First-principles data

Formula	Space group	Case	Functional	Remark	Result
SrGaP(001) surface	Pnma	8.7 Å thick film	r²SCAN	-	E_surf 0.7 J m-2
Mg4Ta3TiN8	R-3m	neutral Ti-on-Mg antisite (site 1 of 2), 32-atom cell	r²SCAN	-	density of electronic states g(E) within roughly 0.4 eV on either side of the Fermi level 0.292 states/eV per atom
V14MoIr	P4/mmm	neutral vanadium vacancy (Vac_{V}) (site 3 of 5), supercell size: 32 atoms	HSE	-	density of electronic states g(E) within roughly 0.4 eV on either side of the Fermi level 0.903 states/eV per atom
CaGaI3	C2/m	-	HSEsol	-	theoretical band gap Eg 3.6 eV
Hf2PtNiSi2	R3m	(11-20) surface, 4.2 Å film	HSE12s	-	theoretical Eg (direct) 0.388 eV
NiTi(010) surface	Pnma	6.1 Å thick film	DFT-LDA	-	density of electronic states g(E) within roughly 0.2 eV on either side of the Fermi level 1.327 states/eV per atom
LaScNiP2	P6_3mc	-	GGA-PBEsol	doubtful: the average over energy may be far from the value at the Fermi level itself, and can even change the other way	density of electronic states g(E) within roughly 0.4 eV on either side of the Fermi level 0.257 states/eV per atom
LaYAgZn(110) surface	F-43m	7.7 Å thick film	r²SCAN	-	E_surf 1.0 J m-2